amorphous In-Ga-Zn oxide (In:Ga:Zn = 5:1:6), Zn atom (bonded to 4 O at 1.90 to 2.01 Å) (the higher in coupling of 2 such), defect-free, quenched sample 4 by DFT (r2SCAN) (remark: such values missed their lab check; a learned potential made the glass) -> ⁶⁷Zn quadrupolar coupling constant C_Q 14.7 MHz, ηQ 0.48
O-vacancy defect near the interface of an amorphous HfO₂ film on amorphous InGaZn₄O₇, 5.5 Å into the amorphous InGaZn4O7 from interface 1, at a site bonded to 1 In + 3 Zn, Fermi level at the VBM of amorphous InGaZn4O7, against O2 molecules by HISS (remark: one site in one model; a nearby site is lower; a lower state of another sort isn't counted; not converged with the cell's size; a lower structure may be missing; not checked against measurements) -> defect formation energy E_f for q = +2 -2.11 eV